Calculated properties

1. SrO2 (space group Immm), pressurized to 7.5 GPa: HSE06 computed energy gap 4.41 eV
2. HgAg2GeS4 (space group I-42m), under biaxial strain of -1% in the (001) plane: r²SCAN computed direct band gap 0.600 eV
3. ordered Sn0.5Si0.5P (space group I-42d): PET-MAD-S 1.6 (machine-learned potential) elastic modulus C11 103.3 GPa, elastic modulus C12 55.69 GPa, elastic modulus C13 31.70 GPa, elastic modulus C33 49.89 GPa, elastic modulus C44 21.34 GPa
4. Mg5S3Se2 (space group I-4m2): WC computed direct band gap 2.771 eV
5. HgCu2Sr2O2Se2 (space group I4/mmm): HSE06 volume per atom 18.9 Å3/atom
6. W2IrPt (space group Cmmm): PET-OMAD-S (machine-learned potential) bulk modulus B_0 332 GPa
7. CuZn4 (space group I4/mmm): MACE-MPA-0 (machine-learned potential) polycrystalline shear modulus in the Voigt-Reuss-Hill approximation 23.46 GPa, VRH-averaged elastic modulus E 63.82 GPa, elastic modulus C11 109.8 GPa, elastic modulus C12 53.06 GPa, elastic modulus C13 63.41 GPa, elastic modulus C33 104.5 GPa
8. Pd5InAs (space group P4/mmm): PBEsol+SOC computed energy gap 0.00 eV
9. Ca4PBiBr2 (space group P2/m): LDA (remark: doubtful) average high-frequency dielectric constant 7.399, n_avg (long-wavelength limit, mean over directions) 2.720
10. KSeO2H (space group P21/m): SevenNet-0 (machine-learned potential) lowest zone-center optical phonon frequency (negative if imaginary) 15.51 cm-1
11. Nb3C2 (space group P4/mbm): r²SCAN lowest zone-center optical phonon frequency (negative if imaginary) 105.2 cm-1
12. CdZn3Se3Te (space group P3m1), +0.75% uniaxial strain along [11-20]: optPBE-vdW (remark: without LO-TO splitting) maximum zone-center phonon frequency (no LO-TO splitting) 211 cm-1